Simulation summary

When AuAgPd2In2 in P3m1 is calculated with PET-OMat-S (machine-learned potential), the formation energy from the elements is -0.31 eV atom⁻¹.